Computed values

We ran r2SCAN on the Ba2Ca3Ag2(110) surface in C2/m (d_slab = 8.4 Å) and found that its density of electronic states g(E) within roughly 0.2 eV on either side of the Fermi level is 0.965 states/eV per atom.
When ordered AgTaSe2.5S0.5 in Cm is calculated with MS-PBEl (remark: doubtful: it includes the strain energy of another functional's geometry), the ΔE_f is -0.47 eV/atom.
We ran r2SCAN+rVV10 on a neutral Cu monovacancy in Sc2Cu2Bi in P4/mbm (30-atom host supercell) and found that its density of electronic states g(E) within roughly 0.4 eV on either side of the Fermi level is 0.540 states/eV per atom.
We ran r2SCAN on the BaNCOI(001) surface in Pnma (d_slab = 5.9 Å) and found that its CBM depth below vacuum is 1.81 eV.
We ran r2SCAN on the Ti2SnN(11-20) surface in R3m (d_slab = 9.2 Å) and found that its vacuum work function is 3.67 eV.
We ran LDA on the Al2SiTe(110) surface in I-42d (d_slab = 18.9 Å) and found that its CBM depth below vacuum is 4.52 eV.
When a two-dimensional crystal of ordered CuS0.5Te0.5 in P4mm (3-layer stack) is calculated with LDA (remark: doubtful), the vacuum work function is 6.12 eV.
When Nb2TaMo5W in Cm is calculated with PBEsol, the ΔE_f is -0.10 eV/atom.